Calculated properties

Sr3In2As4 [No. 58], at T = 300 K / r2SCAN+rVV10 / median free path (heat carriers): 29 nm / median speed (heat carriers): 2.0 km/s / median lifetime (heat carriers): 12 ps